{"formula": "Ge5SiC2", "sg": "P3m1", "case": "As substituting for Ge (next to 3 Ge and 1 Si), 1 in 20", "xc": "PBE+D3(BJ)", "near-Fermi-level density of states (DOS, window half-width ≈ 0.4 eV) [states/eV per atom]": 0.171}
{"formula": "CoTe", "sg": "P6_3/mmc, no. 194", "case": "Co-site Fe (Fe_Co), doped with 25% iron", "xc": "DFT (LDA)", "remark": "doubtful: the average over energy may be far from the value at the Fermi level itself, and can even change the other way", "near-Fermi-level density of states (DOS, window half-width ≈ 0.4 eV) [states/eV per atom]": 0.917}
{"formula": "PdNb2Se6", "case": "sheet", "xc": "PW91", "near-Fermi-level density of states (DOS, window half-width ≈ 0.4 eV) [states/eV per atom]": 0.225}
{"formula": "Na6GeSe", "sg": "P-6m2, no. 187", "xc": "DFT-PBEsol", "near-Fermi-level density of states (DOS, window half-width ≈ 0.4 eV) [states/eV per atom]": 0.283}
{"formula": "BaCdO2", "sg": "P4/mmm", "xc": "DFT-PBEsol", "remark": "doubtful", "near-Fermi-level density of states (DOS, window half-width ≈ 0.4 eV) [states/eV per atom]": 0.127}
{"formula": "Nb4TaN5", "sg": "P-6m2, no. 187", "case": "neutral vacancy on the Ta sublattice (V_Ta), 40-atom simulation cell", "xc": "DFT-PBE", "near-Fermi-level density of states (DOS, window half-width ≈ 0.4 eV) [states/eV per atom]": 0.222}
{"formula": "Ga5As2Sb3", "sg": "R3m, no. 160", "xc": "DFT-PBEsol", "near-Fermi-level density of states (DOS, window half-width ≈ 0.4 eV) [states/eV per atom]": 0.055}
{"formula": "AlAg2SrSb", "sg": "I4mm, no. 107", "case": "Sr-site La (La_Sr), on 1 of 5 sublattice sites", "xc": "DFT (LDA)", "near-Fermi-level density of states (DOS, window half-width ≈ 0.4 eV) [states/eV per atom]": 0.289}
{"formula": "FeLiP", "sg": "P4/nmm, no. 129", "xc": "vdW-DF-cx", "near-Fermi-level density of states (DOS, window half-width ≈ 0.4 eV) [states/eV per atom]": 0.590}
{"formula": "PbIn8La3", "sg": "Pmmm, no. 47", "xc": "DFT (r2SCAN)", "remark": "doubtful", "near-Fermi-level density of states (DOS, window half-width ≈ 0.4 eV) [states/eV per atom]": 0.396}
{"formula": "ZrN", "sg": "P6_3/mmc, no. 194", "case": "neutral H interstitial (H_i), 36-atom simulation cell", "xc": "DFT (LDA)", "near-Fermi-level density of states (DOS, window half-width ≈ 0.4 eV) [states/eV per atom]": 0.257}
{"formula": "Ti7CN6", "sg": "R-3m", "case": "Zr substituting for Ti (site 2 of 4), 4.76% Zr", "xc": "DFT (r2SCAN)", "near-Fermi-level density of states (DOS, window half-width ≈ 0.4 eV) [states/eV per atom]": 0.381}
{"formula": "NbWSSe3", "sg": "P3m1", "case": "As substituting for Se (site 3 of 6), 16.7% As", "xc": "DFT (LDA)", "near-Fermi-level density of states (DOS, window half-width ≈ 0.4 eV) [states/eV per atom]": 0.598}
{"formula": "ZrHfSi2", "sg": "P21/m", "xc": "DFT (r2SCAN)", "near-Fermi-level density of states (DOS, window half-width ≈ 0.4 eV) [states/eV per atom]": 0.262}
{"formula": "NbSSe", "sg": "P-6m2, no. 187", "case": "Se-site Te (Te_Se), on 1 of 8 sublattice sites", "xc": "PBE+D3(BJ)", "remark": "doubtful", "near-Fermi-level density of states (DOS, window half-width ≈ 0.4 eV) [states/eV per atom]": 0.718}
{"formula": "OsSe2", "sg": "Pa-3", "case": "S substituting for Se, 1 in 16", "xc": "DFT-PBE", "remark": "doubtful", "near-Fermi-level density of states (DOS, window half-width ≈ 0.4 eV) [states/eV per atom]": 0.082}
{"formula": "Ti2CuZnSi4", "sg": "P-4m2", "xc": "DFT-PBE", "near-Fermi-level density of states (DOS, window half-width ≈ 0.4 eV) [states/eV per atom]": 0.242}
{"formula": "Si3CGe2", "sg": "I-4m2", "case": "neutral C-on-Ge antisite, 30-atom cell", "xc": "DFT (r2SCAN)", "near-Fermi-level density of states (DOS, window half-width ≈ 0.4 eV) [states/eV per atom]": 0.061}
{"formula": "Ti2Te2P", "case": "sheet", "xc": "DFT-PBE", "near-Fermi-level density of states (DOS, window half-width ≈ 0.4 eV) [states/eV per atom]": 0.467}
{"formula": "Ag2SrGe2", "sg": "I4/mmm, no. 139", "case": "Sr-site Ba (Ba_Sr), on 1 of 5 sublattice sites", "xc": "DFT (r2SCAN)", "near-Fermi-level density of states (DOS, window half-width ≈ 0.4 eV) [states/eV per atom]": 0.318}
{"formula": "bcc Ta", "case": "substitutional Sn (Sn_Ta), on 1 of 32 sublattice sites", "xc": "DFT-PBE", "near-Fermi-level density of states (DOS, window half-width ≈ 0.4 eV) [states/eV per atom]": 1.204}
{"formula": "NbWS4", "sg": "P-6m2", "case": "Fe substituting for Nb, 1 in 4", "xc": "GFN1-xTB (tight binding)", "near-Fermi-level density of states (DOS, window half-width ≈ 0.4 eV) [states/eV per atom]": 0.299}
{"formula": "Ti3NbSi4", "sg": "Pmmm, no. 47", "case": "biaxially strained by +1% in the ordered crystal's own (001) plane", "xc": "DFT-PBEsol", "near-Fermi-level density of states (DOS, window half-width ≈ 0.4 eV) [states/eV per atom]": 0.606}
{"formula": "rhombohedral Sb", "sg": "R-3m, no. 166", "case": "neutral H interstitial (H_i), 32-atom simulation cell", "xc": "DFT-PBEsol", "remark": "doubtful", "near-Fermi-level density of states (DOS, window half-width ≈ 0.4 eV) [states/eV per atom]": 0.275}